Computed values

At the PET-OMat-S (machine-learned potential) level, Mg3Zn2O5 (space group I4/mmm, #139) (at 6 gigapascals) shows an average volume per atom of 9.5 Å^3/atom.

At the HSE level, chalcopyrite CuBSe2 (under biaxial strain of +1.5% in the (001) plane) shows a computed smallest direct gap of 2.313 eV.

According to HISS, SrNi2P2 (space group I4/mmm) has an electronic density of states near the Fermi level (within about 0.2 eV) of 0.426 states/eV per atom.

According to GGA-PBEsol, PtCu2Al (space group I-4m2, #119) (at the lattice parameters of PtNi2Al) (remark: without LO-TO splitting) has an ω_max(Γ) of 328 cm^-1.

According to HSE, Ta2Ru3VN6 (space group P-6m2, #187) (at the lattice parameters of Ta2Nb3VN6) has a computed E_gap of 0.00 eV.

At the HSE level, Tl3H2F (space group I4/mmm, #139) (remark: doubtful: it relaxed to a cell whose proportions differ from the given one's by over 8%) shows a heat of formation of -0.27 eV atom⁻¹.

At the GGA-PBEsol level, AlBN2 (space group Pmn21) (-0.5% biaxial strain in the (001) plane) shows an average volume per atom of 7.9 Å^3/atom.

At the DD-RSH-CAM level, SbI3Br2Cl6 (space group P-1) (at 3 GPa) shows a computed smallest direct gap of 2.523 eV.